Computed values

OH-terminated amorphous InGaZnO4 (6.9 OH nm⁻²), band of the Al-O stretch of O bonded to Al, Ga and In (mixed with the In-O stretch of O bonded to Al, Ga and In; one mode per cell) at the reacting site after the step O-AlMe(OiPr)* + H2O → O-Al(OH)(OiPr)* + CH4 (earlier: AlMe2(OiPr) monomer binds at O-H and loses Me as CH4), 1.2 nm² cell by r²SCAN+rVV10 (remark: such values missed their lab check in r2SCAN+rVV10; one small patch, and a learned potential made the glass; the product may have lower forms) → harmonic frequency ω 756 cm^-1, harmonic wavenumber ν̃ of the deuterated analogue (D instead of H) 756 cm^-1
monoclinic HfO2 (P21/c), Hg on Hf's site, charge -1, spin 1/2, about C1 symmetry, nucleus: O with 3 Hf at 2.13 to 2.20 Å and 1 Hg at 2.36 Å, 2.66 Å from the atom with the most spin by HSE06 → principal component of A(¹⁷O) with the smallest absolute value -4.52 MHz, principal component of A(¹⁷O) with the second-largest magnitude -4.85 MHz, ¹⁷O principal hyperfine coupling constant (largest in magnitude) -49.1 MHz, core-polarization contribution to the ¹⁷O isotropic hyperfine coupling constant 12.5 MHz
bare Al(111), C atom (in C5O5W; bonded to O and W; one of 5 alike) of the adsorbed product of the step W(CO)6 → W(CO)5* + CO*, coverage 0.91 per nm² by r²SCAN+rVV10 (remark: the product may have lower forms) → C-O bond distance 1.15 Å, C-W bond distance 2.05 Å, height h above the top non-H atom of the adsorbate-free slab 2.9 Å
Cs atom inserted into amorphous Si2N2O, charge +1, mean over cells by r2SCAN (remark: a learned potential made the glass; the guest binds to a flaw of the glass in some cells) → q_Bader(Cs) at the starting point of migration 0.86 e, net spin moment at the initial site of the migration path 0.0 Bohr magnetons, NN distance of Cs (initial state, IS, of the migration path) 2.74 Å, strain energy of the glass in the initial state of migration 0.28 eV
pristine Cu(111), surface Cu atom (bonded to 9 Cu, and to O of the adsorbate; 0.1 Å above the adsorbate-free surface's top heavy atom; one of 4 alike) beside intact adsorbed Sn(OMe)4, coverage 1.14 per nm² by r²SCAN+rVV10 (remark: partly dissociated, with a bond stretched by over 18%) → min. Cu-Cu bond distance 2.49 Å, maximum Cu–Cu bond length 2.67 Å, d(Cu–O_ads) 2.08 Å
glassy GeO2, one H2 molecule, at one cell's lowest site, centred 2.89 Å from the nearest atom of the undisturbed glass, closest contact H to O 2.75 Å by rev-vdW-DF2 on r²SCAN+rVV10 geometries (remark: not checked against measurements; a learned potential made the glass) → incorporation energy E_inc (free-gas reference, negative means bound) -0.13 eV
Ni(tmeda)Cl2* + AlCl2* → Ni(tmeda)Cl* + AlCl3* over Al-terminated Ni2Al3(10-11), tmeda: tetramethylethylenediamine by harmonic transition-state theory on optB88-vdW//rev-vdW-DF2 (remark: the same calculation in rev-vdW-DF2 missed its lab check on barriers) → 200 °C forward rate constant per site at unit coverages, log10(k/s⁻¹) 10.1, 300 °C forward rate constant per site at unit coverages, log10(k/s⁻¹) 10.5, 400 °C forward rate constant per site at unit coverages, log10(k/s⁻¹) 10.8, base-10 logarithm of the per-site reverse rate constant in s⁻¹ at 300 °C and unit coverages 4.7
baddeleyite (ZrO2), Mn-on-Zr substitution, charge +1, spin 2, about C1 symmetry, nucleus: O with 1 Mn at 2.05 Å and 3 Zr at 2.16 to 2.48 Å, 2.05 Å from the atom with the most spin by HSE06 → ¹⁷O isotropic hyperfine coupling constant 0.26 MHz, anisotropic ¹⁷O hyperfine coupling constant b (A∥ = a + 2b) 1.90 MHz, ¹⁷O CQ -3.49 MHz, quadrupolar asymmetry parameter ηQ 0.27, site spin magnetisation (Voronoi-cell integration) -0.009 electrons, site-projected net spin of s character (PAW sphere) -0.001 electrons
ZrSi2 (Cmcm), interstitial Ge by optB86b-vdW on r²SCAN geometries (remark: not checked against measurements; it pushes an atom of Si off its site) → E_sol(Ge) vs. bulk Ge 3.24 eV
wurtzite ZnO (P63mc), vacancy–Li defect pair (V(O)–Li(Zn)), charge 0, spin 1/2, about Cs symmetry, nucleus: Zn with 3 O at 1.93 to 1.94 Å, 3.27 Å from the atom with the most spin by r²SCAN on HSE06 geometries (remark: this charge is never the stable one; the isotropic part lacks core polarization) → isotropic hyperfine coupling constant of ⁶⁷Zn 85.5 MHz, b(⁶⁷Zn) (hyperfine convention A∥ = a + 2b) 6.18 MHz
tetragonal (P42/nmc) HfO2 with Sr on 6.25% of the cation sites and Mo on 6.25% of the cation sites, stress-free, one quasi-random Hf28Sr2Mo2O64 cell by r²SCAN+rVV10 (remark: not checked against measurements; the tetragonal cell is distorted, and is tetragonal only on average) → computed energy gap (counting any defect levels) 2.41 eV
InP (F-43m), C on In's site at the In core of the 90° Shockley partial, Burgers vector 1/6⟨112⟩, line along ⟨110⟩, glide plane (111), core structure: glide set, with the double-period reconstruction, one defect per 16.7 Å of line by HSE06 on r²SCAN geometries (remark: not checked against measurements) → stable q (core site, EF 64% of the way from VBM to CBM) 2 e, equilibrium charge state q in the bulk for EF = E_VBM + 64% of Eg 1 e, (+1/0) transition level above the bulk valence band maximum for the defect in bulk material 1.07 eV, (0/-1) transition level above the bulk valence band maximum for the defect in bulk material 1.28 eV
θ-Al2O3 (C2/m), H–Mg defect pair (H(i)–Mg(Al)), charge -1, spin 1/2, on the Al site with 6 O at a mean 1.93 Å, about C1 symmetry, nucleus: O with 3 Al at 1.76 to 1.82 Å, 2.52 Å from the atom with the most spin by PBEsol on HSE06 geometries (remark: this charge is never the stable one) → ¹⁷O isotropic hyperfine coupling constant -40.1 MHz, anisotropic ¹⁷O hyperfine coupling constant b (A∥ = a + 2b) -6.87 MHz, ¹⁷O CQ 3.30 MHz, site spin magnetisation (Voronoi-cell integration) 0.044 electrons
vapor-phase conversion of InCl3 and GeH3 into InCl2 and GeH3Cl by an abstraction mechanism by PBE0-D3(BJ)//ωB97X-D3(BJ) (remark: the same calculation in ωB97M-V missed its lab check on activation energies) → ΔH‡ (298 K, doublet path, vs. separated reactants) -19.1 kJ/mol
hydrolysis of the Ge–Si bond in the SiGe cluster model Ge(SiH3)(OH)2-SiH3 by H2O in aqueous solution, 1 further explicit water, in pure water, direct path with no adduct by PBE0-D3(BJ)/SMD//B3LYP-D4 (remark: this method missed its lab check; the change with temperature is unreliable; ωB97M-V's barriers for Ge and SiGe are far above those from measured etch rates) → log10 of the Eyring rate constant per bond (s⁻¹) in pure water at 80 °C -12.1, log10 of the Eyring rate constant per bond (s⁻¹) in pure water at 160 °C -8.7
ordered Ga0.75Al0.25P (P-43m), Bi-on-Ga substitution, an ordered alloy by G₀W₀@r²SCAN + r²SCAN relaxation energies (remark: spin-orbit coupling matters here, and is left out; not converged with the cell's size; not checked against measurements) → transition level ε(+/2+) measured from the VBM 0.61 eV, transition level ε(0/+) measured from the VBM 1.15 eV
fourth transition state in the aqueous cleavage of the Si-O bond of SiF3-OSi(OH)3 (a cluster model of SiO2) by HF2⁻, 1 further explicit water, etchant at 1 mol/L, associative path; at this point: Si-O breaks by B3LYP-D4/C-PCM → silicon–oxygen separation along the bond to the leaving group 3.046 Å, modulus of the imaginary frequency ωi 46 cm^-1
Al vacancy near the interface of Si3N4 on the polar faces of Al0.25Ga0.75N, 3.2 Å into the Al0.25Ga0.75N from interface 1, the metal face, (0001), of Al0.25Ga0.75N against Si3N4, at a site bonded to 4 N by HISS (remark: one site in one model; the defect moves or rebonds away from this site; the same calculation in HSE06 missed its lab check) → defect effective U parameter centered on charge state -1 0.49 eV
reaction Ni(acac)* → Ni(CH3C(O)CHC(CH2)O)* + H* on Al-terminated NiAl(100), acac: acetylacetonate by RPBE//rev-vdW-DF2 → activation barrier relative to the adsorbed reactant 0.97 eV
zinc-blende Si0.5Ge0.5 (F-43m), Mn-on-Si substitution, an ordered alloy, charge -1, spin 2, about Cs symmetry, nucleus: Si with 4 Ge at 2.37 to 2.41 Å, 3.95 Å from the atom with the most spin, mean of 2 alike by PBEsol on HSE06 geometries (remark: may be spin-contaminated; the isotropic part lacks core polarization) → A_iso(²⁹Si) -6.44 MHz, ²⁹Si anisotropic HFCC A_aniso (A∥ = A_iso + 2A_aniso) -0.39 MHz
interstitial O near the SiO2/4H-SiC interfaces on both polar faces (model 3), 2.8 Å into the amorphous SiO2 from interface 1, the Si face, (0001), of 4H-SiC against SiO2, bonded to 2 Si at charge 0, bonded to 2 Si at charge -2, Fermi level at the VBM of 4H-SiC, against O2 molecules by HSE06 (remark: one site in one model; not checked against measurements) → formation energy of the -1 charge state 3.05 eV, formation energy of the -2 charge state 5.06 eV
the reaction SiF4* → SiF3* + F* on Si-terminated MnP-type RhSi(011) (axes b < a < c) precovered with 15.2 Si per nm², 1.58 nm² cell by harmonic transition-state theory on RPBE//rev-vdW-DF2 (remark: the reactant is unbound in this method, so this means little) → log10 k_fwd (s⁻¹) at 200 °C 1.6, log10 k_fwd (s⁻¹) at 300 °C 3.4, log10 k_fwd (s⁻¹) at 400 °C 4.6
molybdenite (MoS2) (P63/mmc), N–Cl defect pair (N(S)–Cl(S)), 2H polytype, at the measured lattice, charge 0, C3v symmetry, local vibrational mode: the highest of 3, 2-fold degenerate by HSE06 → harmonic frequency ω 595 cm^-1
OH-functionalized Si(100)-(2×1) with one OH/H pair on each dimer, identically oriented throughout the row, reaction O-H* + O-Sn(NMe2)3* → (O)2Sn(NMe2)2* + HNMe2 (later ligand exchange; following O-H* + Sn(NMe2)4 → O-Sn(NMe2)3* + HNMe2; the grafted Sn is bonded to one O of the surface), 1.18 nm² cell by HSE06-D3(BJ)//r²SCAN+rVV10 (remark: its k-points omit Γ, so the gap may be too wide) → computed thin-slab band gap including surface states before the reaction 1.98 eV, E_HOMO (slab, vs. vacuum, before reaction) -4.56 eV, vacuum-aligned lowest empty level of the slab before the surface reaction -2.59 eV, computed E_gap (thin slab, incl. surface states, TS) 1.92 eV